CrNbS₄ [Cm, no. 8], two-dimensional structure, thickness of 2 layers by PBE+D3(BJ) -> DOS within ~0.2 eV of E_F 0.423 states/eV per atom, spin polarisation of the electronic states near the Fermi level -52.53 %, maximum spin magnetic moment on a single atom 0.663 Bohr magnetons
MoReSe4 [Cm], sheet, 2 layers by PBE+D3(BJ) -> cleavage energy E_cl 0.60 J m-2
TiNi5 [F-43m], neutral Ti vacancy, 24-atom cell by DFT (r2SCAN) -> DOS within ~0.4 eV of E_F 1.304 states/eV per atom
NbO [Pm-3m], neutral Nb vacancy, 24-atom cell by r2SCAN+rVV10 -> DOS within ~0.4 eV of E_F 0.334 states/eV per atom
(112̄0)-oriented Ga₂AlAsSb₂ surface [P3m1, no. 156], d_slab = 4.2 Å by DFT (PBEsol) -> electron affinity χ 3.76 eV
LuAu2In [Fm-3m], Ag substituting for Au, 1 in 16 by DFT (r2SCAN) -> DOS within ~0.4 eV of E_F 0.338 states/eV per atom
Sr2CaMgC4O12 [Pm] by DFT (PBE) -> isotropic aggregate V_S 2.853 km s⁻¹, θ_D from the mean sound velocity 414.2 K
GaAl5P2As4 [Cm], (010) surface, 18.0 Å film by TPSS -> ionisation energy 5.35 eV
(112̄0)-oriented ordered Sn₀.₅Ge₀.₅Te surface [C2/m, no. 12], d_slab = 8.6 Å by hybrid DFT (HSE06) -> calculated direct gap E_g,dir 0.801 eV
ordered K₀.₇₅Rb₀.₂₅NaTe [P4̄3m, no. 215] by DFT (PBEsol) -> calculated band-gap energy 2.00 eV
PtPb₄ [P4/nbm, no. 125] by DFT (PBEsol) -> lattice parameter a 6.669 Å, length of lattice vector c 5.985 Å, crystal density 12.78 g/cm^3, avg. NN distance r_NN 2.896 Å, minimum atomic pair distance r_min 2.896 Å; vs expt.: a = 6.65, c = 5.97 Å (D1d)
V₂NbC₃ [P3̄m1, no. 164] by WC -> DOS within ~0.4 eV of E_F 0.525 states/eV per atom